Crystal  Space group  System  Functional  Remark  Result
monoclinic HfO2  P21/c  Lu on Hf's site next to interstitial F, charge -2, atom: O with 2 Hf at 2.00 to 2.08 Å, 1 Lu at 2.22 Å, 1 F at 2.31 Å and 1 O at 2.43 Å, 2.2 Å from the defect  PBEsol ΔSCF on r2SCAN geometries  such values missed their lab check  O 1s core-level shift relative to the same site in the perfect crystal -1.02 eV; O 1s core-level binding energy shift relative to the average over O sites in the perfect crystal -1.26 eV
amorphous In-Ga oxide (In:Ga = 1:5)  -  O atom (neighbours Ga at 1.81 Å (which has 4 O), Ga at 2.01 Å (6 O), In at 2.22 Å (3 O); 3.68 Å from the defect) at an O vacancy holding one H (charge -1; as H on metal; the missing O was bonded to 1 In and 2 Ga; nearest metals Ga at 1.6 Å, Ga at 2.0 Å, In at 2.2 Å, Ga at 3.3 Å and Ga at 3.3 Å)  HSE06 ΔSCF on r2SCAN geometries  not checked against measurements; a learned potential made the glass; metals trap two of the electrons, and in HSE06 such forms are almost never as stable as charge +1; without the cell's charged background, about 0.2 eV higher per unit of positive charge  core-electron binding energy shift ΔCEBE of O 1s from the O mean in the defect-free film -0.77 eV
a-HfO2/a-In3GaZn2O8 stack  -  O atom (bonded to 1 O at 1.47 Å and 2 Hf at 2.16 to 2.20 Å; bonded to the added O; 0.1 Å into the amorphous HfO2 from the interface) at interstitial O (charge 0; 0.4 Å into the amorphous In3GaZn2O8 from the interface) in a stack  HSE06 ΔSCF  atoms' shifts narrowly missed their lab check; one small model of the interface  O 1s chemical shift from the average binding energy in the bulk-like region of the amorphous HfO2 in the absence of the defect 2.41 eV
hexagonal La2O3(0001) hydroxylated to 10.0 OH groups/nm²  -  O atom (bonded to Mo, and to La of the surface) of intact adsorbed MoO2Cl2, adsorption density 0.83 nm⁻²  r2SCAN ΔSCF on r2SCAN+rVV10 geometries  its lab check passed, but had no case like this; one of several forms of this termination; the surface is metastable, as it has a lower form; partly dissociated, with a bond stretched by over 18%; the substrate's O line converged slowly; a bond of the surface opens; a little less sure, as it converged slowly  XPS chemical shift of O 1s from the substrate component 2.09 eV; final-state (screening) contribution to the O 1s binding energy shift from the substrate line 0.04 eV
amorphous In-Ga-Zn oxide (In:Ga:Zn = 3:2:1)  -  O atom (neighbours In at 2.02 Å (which has 5 O), In at 2.13 Å (6 O), In at 2.16 Å (5 O), In at 2.51 Å (5 O); 2.73 Å from the defect) at an O vacancy holding one H (charge +1; as H on metal; the missing O was bonded to 2 In, 1 Ga and 1 Zn; nearest metals Ga at 1.8 Å, Zn at 2.1 Å, In at 2.2 Å, In at 2.5 Å and In at 3.4 Å)  HSE06 ΔSCF on r2SCAN geometries  not checked against measurements; a learned potential made the glass; without the cell's charged background, about 0.2 eV higher per unit of positive charge  core-electron binding energy shift ΔCEBE of O 1s from the O mean in the defect-free film 0.46 eV
amorphous mixed oxide of indium, gallium and zinc in the atomic proportions 3:1:1  -  O atom (neighbours In at 2.04 Å (which has 4 O), In at 2.12 Å (5 O), In at 2.15 Å (5 O); 2.58 Å from the defect) at an O vacancy (charge +2; the missing O was bonded to 3 In; nearest metals In at 2.4 Å, In at 2.5 Å, In at 3.0 Å, Zn at 3.1 Å and In at 3.2 Å)  LAK ΔSCF on r2SCAN geometries  not checked against measurements; a learned potential made the glass; without the cell's charged background, about 0.2 eV higher per unit of positive charge  core-electron binding energy shift ΔCEBE of O 1s from the O mean in the defect-free film 0.27 eV
bare Cu2O (111) substrate  -  O atom (bonded to C, and to Cu of the surface) of intact adsorbed acetic acid, adsorption density 0.81 nm⁻²  PBEsol ΔSCF on r2SCAN+rVV10 geometries  not checked against measurements; another termination may be more stable; the surface is metastable, as it has a lower form; includes a rearrangement of the slab  ΔBE(O 1s) vs. O bonded to C in AcOH(g) -0.21 eV
amorphous mixed oxide of indium, gallium and zinc in the atomic proportions 2:3:1  -  O atom (of a hydroxyl; neighbours Ga at 2.18 Å (which has 5 O), In at 2.21 Å (6 O), In at 2.45 Å (4 O); H at 0.971 Å; 0.97 Å from the defect) at interstitial H (charge -1; as a hydroxyl; nearest metals Ga at 2.5 Å, In at 2.7 Å, Ga at 2.9 Å, In at 2.9 Å and Ga at 3.1 Å)  HSE06 ΔSCF on r2SCAN geometries  a learned potential made the glass; metals trap two of the electrons, and in HSE06 such forms are almost never as stable as charge +1; without the cell's charged background, about 0.2 eV higher per unit of positive charge  core-electron binding energy shift ΔCEBE of O 1s from the O mean in the defect-free film 0.71 eV
HfO2 on Si(001)  -  O atom (bonded to 3 Hf at 2.04 to 2.11 Å; 2.5 Å from the defect's centre; 3.8 Å into the amorphous HfO2 from the interface) at an O vacancy (charge +1; spin moment 1 μB; 3.2 Å into the amorphous HfO2 from the interface) in a stack  HSE06 ΔSCF  atoms' shifts narrowly missed their lab check; one small model of the interface; the mean of any spin-split line  change in the same atom's O 1s binding energy on introducing the defect 0.39 eV
amorphous In2O3  -  O atom (neighbours In at 2.01 Å (which has 6 O), In at 2.10 Å (5 O), In at 2.14 Å (6 O)), defect-free, quenched sample 5  HSE06 ΔSCF on r2SCAN geometries  not checked against measurements; a learned potential made the glass  core-electron binding energy shift ΔCEBE of O 1s from the O mean in the defect-free film -0.08 eV
hydroxylated (001) surface of anatase TiO2 with 4.7 terminal OH groups per nm²  -  O atom (in HO2; bonded to H and O, and to Ti of the surface; donating an H bond to O) of the adsorbed product of the step OH* + H2O2 → OOH* + H2O, adsorption density 0.78 nm⁻²  PBEsol ΔSCF on r2SCAN+rVV10 geometries  not checked against measurements; the real surface's full reconstruction is left out; the product may have lower forms; less sure, as electrons probably drifted into a level that the hole pulls down  ΔE_B(O 1s) relative to gas-phase H2O2 (O bonded to H and O) -1.75 eV
amorphous mixed oxide of indium, gallium and zinc in the atomic proportions 2:1:3  -  O atom (of a hydroxyl; neighbours Zn at 2.12 Å (which has 4 O), In at 2.24 Å (6 O), In at 2.26 Å (5 O); H at 1.006 Å; 1.01 Å from the defect) at interstitial H (charge -1; as a hydroxyl; nearest metals Zn at 2.6 Å, Zn at 2.6 Å, In at 2.6 Å, In at 2.8 Å and In at 2.8 Å)  HSE06 ΔSCF on r2SCAN geometries  a learned potential made the glass; it may ionize in a larger cell; metals trap two of the electrons, and in HSE06 such forms are almost never as stable as charge +1; includes a lasting rearrangement of the glass; without the cell's charged background, about 0.2 eV higher per unit of positive charge  core-electron binding energy shift ΔCEBE of O 1s from the O mean in the defect-free film 0.60 eV
amorphous Ga-Zn-O with Ga:Zn = 2:1  -  O atom (neighbours Ga at 1.87 Å (which has 4 O), Ga at 1.89 Å (4 O), Zn at 1.99 Å (4 O)), pristine, quenched model 8  LAK ΔSCF on r2SCAN geometries  not checked against measurements; a learned potential made the glass  core-electron binding energy shift ΔCEBE of O 1s from the O mean in the defect-free film 0.19 eV
monoclinic ZrO2  P21/c  Sr_Zr-C_O complex, charge -2, on the O site with 4 Zr at 2.15 to 2.27 Å, atom: O with 2 Zr at 1.96 to 2.07 Å and 1 Sr at 2.35 Å, 2.3 Å from the defect  PBEsol ΔSCF on r2SCAN geometries  such values missed their lab check  O 1s core-level shift relative to the same site in the perfect crystal -0.88 eV; O 1s core-level binding energy shift relative to the average over O sites in the perfect crystal -1.10 eV
adsorbate-free Al(111)  -  O atom (in C6H5CoO; bonded to C) of the adsorbed product of the step CoCp(CO)2 → Co(C5H5)(CO)* + CO*, adsorption density 0.91 nm⁻²  RPBE ΔSCF on r2SCAN+rVV10 geometries  not checked against measurements; the product may have lower forms  ΔE_B(O 1s) + Φ(adsorbate-free surface), relative to gaseous (C5H5)Co(CO)2, O bonded to C -2.55 eV
amorphous In-Ga-Zn oxide (In:Ga:Zn = 1:3:6)  -  O atom (neighbours Zn at 1.92 Å (which has 3 O), Zn at 1.96 Å (4 O), Zn at 2.03 Å (3 O), In at 2.35 Å (5 O); 2.66 Å from the defect) at an O vacancy (charge 0; the missing O was bonded to 1 Ga and 3 Zn; nearest metals Zn at 1.4 Å, Ga at 1.6 Å, Zn at 2.4 Å, Zn at 2.6 Å and Zn at 3.3 Å)  HSE06 ΔSCF on r2SCAN geometries  not checked against measurements; a learned potential made the glass; includes a lasting rearrangement of the glass  core-electron binding energy shift ΔCEBE of O 1s from the O mean in the defect-free film -0.25 eV
Si4O5N2 film on the Si(001) substrate  -  O atom (bonded to 2 Si at 1.63 to 1.64 Å with an angle of 130°; 0.2 Å from the defect's centre; 3.2 Å into the amorphous Si4O5N2 from the interface) at an N vacancy (charge 0; spin moment 1 μB; 3.0 Å into the amorphous Si4O5N2 from the interface) in a stack  r2SCAN ΔSCF on HSE06 geometries  atoms' shifts narrowly missed their lab check; one small model of the interface; the mean of any spin-split line; atoms move off their sites  change in the same atom's O 1s binding energy on introducing the defect 0.25 eV
amorphous Ga-Zn-O with Ga:Zn = 1:2  -  O atom (neighbours Ga at 1.87 Å (which has 4 O), Ga at 1.88 Å (4 O), Ga at 1.91 Å (4 O)), pristine, quenched model 3  HSE06 ΔSCF on r2SCAN geometries  not checked against measurements; a learned potential made the glass  core-electron binding energy shift ΔCEBE of O 1s from the O mean in the defect-free film 1.09 eV
amorphous In-Zn-O with In:Zn = 1:1  -  O atom (of those within 4 Å) whose 1s level changes most at an O vacancy (charge 0)  r2SCAN ΔSCF  not checked against measurements; a learned potential made the glass; some sites may ionize in a larger cell; some sites aren't minima in HSE06; some sites include a lasting rearrangement of the glass  ΔE_B(O 1s) averaged over the 7 sites with a first coordination shell of 1 In and 3 Zn, measured from the mean O value in the film without defects 0.15 eV
a-Ga2O3  -  O atom (neighbours Ga at 1.91 Å (which has 4 O), Ga at 1.93 Å (5 O), Ga at 2.24 Å (5 O), Ga at 2.27 Å (5 O); 1.55 Å from the defect) at an O vacancy (charge +2; the missing O was bonded to 3 Ga; nearest metals Ga at 1.7 Å, Ga at 2.0 Å, Ga at 2.8 Å, Ga at 3.3 Å and Ga at 3.3 Å)  r2SCAN ΔSCF  not checked against measurements; a learned potential made the glass; includes a lasting rearrangement of the glass; without the cell's charged background, about 0.2 eV higher per unit of positive charge  core-electron binding energy shift ΔCEBE of O 1s from the O mean in the defect-free film 0.11 eV
α-cristobalite SiO2 (101) with silanol number α_OH = 4.9 nm⁻² (single silanols)  -  O atom (in C2H6O2Sb; bonded to C and Sb; accepting an H bond from O) of the adsorbed product of the step O-Sb(OEt)2* + H2O → O-Sb(OH)(OEt)* + EtOH (earlier: Sb(OEt)3 binds at O-H and loses OEt as EtOH), adsorption density 0.61 nm⁻²  HSE06 ΔSCF on r2SCAN+rVV10 geometries  not checked against measurements; the product may have lower forms; less sure, as electrons probably drifted into a level that the hole pulls down  core-level O 1s binding-energy shift (relative to O bonded to C and Sb in gaseous Sb(OEt)3) 0.67 eV
a-HfO2/a-SiO2 stack  -  O atom (bonded to 1 H at 1.01 Å, 1 Si at 1.65 Å and 1 Hf at 2.24 Å; bonded to the added H; 0.2 Å into the amorphous HfO2 from the interface) at interstitial H (charge +1; 0.1 Å into the amorphous SiO2 from the interface) in a stack  r2SCAN ΔSCF on HSE06 geometries  atoms' shifts narrowly missed their lab check; one small model of the interface  O 1s chemical shift from the average binding energy in the bulk-like region of the amorphous HfO2 in the absence of the defect 2.69 eV
SiO2/Si(111) stack (structure 2)  -  O atom (bonded to 1 Si at 1.55 Å; 0.0 Å from the defect's centre; 0.8 Å into the amorphous SiO2 from the interface) at an O dangling bond (backed by one Si) (charge -1; 0.8 Å into the amorphous SiO2 from the interface) in a stack  HSE06 ΔSCF  atoms' shifts narrowly missed their lab check; one small model of the interface  O 1s chemical shift from the average binding energy in the bulk-like region of the amorphous SiO2 in the absence of the defect -5.48 eV
SiO2/Si0.5Ge0.5(001) strained to Si  -  O atom (bonded to 2 Si at 1.60 to 1.70 Å with an angle of 132°; 3.4 Å from the defect's centre; 1.7 Å into the Si0.5Ge0.5 from the interface) at interstitial H (charge -1; 3.3 Å into the Si0.5Ge0.5 from the interface) in a stack  PBEsol ΔSCF on HSE06 geometries  atoms' shifts narrowly missed their lab check; one small model of the interface; the alloy is an ordered stand-in  change in the same atom's O 1s binding energy on introducing the defect -0.96 eV; initial-state component of the O 1s CLS vs. the same atom in the defect-free cell -0.85 eV; ΔE_B^final(O 1s), screening term only, vs. the same atom without the defect -0.11 eV
amorphous HfO2 on amorphous InGaZnO4  -  O atom (bonded to 1 Ga at 1.85 Å and 2 In at 2.12 to 2.20 Å; 4.6 Å from the defect's centre; 4.6 Å into the amorphous InGaZnO4 from the interface) at an O vacancy (charge 0; 0.9 Å into the amorphous InGaZnO4 from the interface) in a stack  HSE06 ΔSCF  atoms' shifts narrowly missed their lab check; one small model of the interface  change in the same atom's O 1s binding energy on introducing the defect 0.13 eV
amorphous Ga-Zn-O with Ga:Zn = 5:1  -  O atom (of a hydroxyl; neighbours Ga at 2.06 Å (which has 6 O), Zn at 2.07 Å (4 O), Ga at 2.25 Å (5 O); H at 0.971 Å; 0.97 Å from the defect) at interstitial H (charge +1; as a hydroxyl; nearest metals Ga at 2.3 Å, Zn at 2.3 Å, Ga at 2.6 Å, Ga at 2.7 Å and Ga at 2.8 Å)  r2SCAN ΔSCF  a learned potential made the glass; includes a lasting rearrangement of the glass; without the cell's charged background, about 0.2 eV higher per unit of positive charge  core-electron binding energy shift ΔCEBE of O 1s from the O mean in the defect-free film 1.14 eV
amorphous HfO2 between Ti3AlC(001) electrodes  -  O atom (bonded to 1 Ti at 2.04 Å and 2 Hf at 2.04 to 2.08 Å; 2.4 Å from the defect's centre; 2.2 Å into the amorphous HfO2 from the electrode's outer plane) at interstitial H (0.9 Å outside the electrode's outer plane) in a stack  r2SCAN ΔSCF  atoms' shifts narrowly missed their lab check; one small model of the interface; the stack's own moments are left out  change in the same atom's O 1s binding energy on introducing the defect -0.18 eV
amorphous mixed oxide of indium, gallium and zinc in the atomic proportions 1:1:4  -  O atom (neighbours Zn at 1.99 Å (which has 4 O), Zn at 2.07 Å (3 O), In at 2.11 Å (5 O), In at 2.22 Å (6 O); 3.22 Å from the defect) at an O vacancy (charge 0; the missing O was bonded to 4 Zn; nearest metals Zn at 1.6 Å, Zn at 1.7 Å, Zn at 1.8 Å, Zn at 1.8 Å and Ga at 3.5 Å)  r2SCAN ΔSCF  not checked against measurements; a learned potential made the glass  core-electron binding energy shift ΔCEBE of O 1s from the O mean in the defect-free film 0.05 eV
cubic Y2O3  Ia-3  Hf_Y-Al_Y complex, charge -1, on the Y site with 6 O at 2.25 to 2.33 Å and the Y site with 6 O at 2.28 Å, atom: O with 1 Hf at 1.97 Å and 2 Y at 2.20 to 2.29 Å, 2.0 Å from the defect  r2SCAN ΔSCF  such values missed their lab check  E_B(O 1s) − E_B(O 1s, perfect crystal) -0.73 eV; initial-state contribution to the O 1s core-level shift relative to the perfect crystal -0.58 eV; screening contribution to the O 1s binding-energy shift with respect to the pristine crystal -0.15 eV
Al2O3 film on the Si(001) substrate  -  O atom (bonded to 2 Al at 1.72 to 1.76 Å with an angle of 139°; 3.2 Å from the defect's centre; 1.9 Å into the amorphous Al2O3 from the interface) at a Si dangling bond (backed by three Si) with P in place of the Si (charge 0; 0.7 Å into the Si from the interface) in a stack  HSE06 ΔSCF  atoms' shifts narrowly missed their lab check; one small model of the interface  change in the same atom's O 1s binding energy on introducing the defect -0.22 eV
NiSi(010) (clean surface, Pnma indexing, b = shortest axis)  -  O atom (bonded to C; one of 5 alike) of intact adsorbed Cr(CO)6, adsorption density 0.89 nm⁻²  RPBE ΔSCF on r2SCAN+rVV10 geometries  not checked against measurements; the thin slab distorts; the surface is metastable, as it has a lower form; at best metastable, as a reacted form is lower  O 1s binding energy shift relative to O bonded to C in gas-phase Cr(CO)6 (work function of the adsorbate-free surface added) -2.40 eV
amorphous Ga-Zn oxide (Ga:Zn = 1:1)  -  O atom (of a hydroxyl; neighbours Ga at 1.87 Å (which has 4 O), Zn at 2.00 Å (4 O); H at 0.966 Å; 0.97 Å from the defect) at interstitial H (charge +1; as a hydroxyl; nearest metals Ga at 2.4 Å, Zn at 2.6 Å, Ga at 3.2 Å, Zn at 3.4 Å and Zn at 3.6 Å)  r2SCAN ΔSCF  a learned potential made the glass; includes a lasting rearrangement of the glass; without the cell's charged background, about 0.2 eV higher per unit of positive charge  core-electron binding energy shift ΔCEBE of O 1s from the O mean in the defect-free film 1.58 eV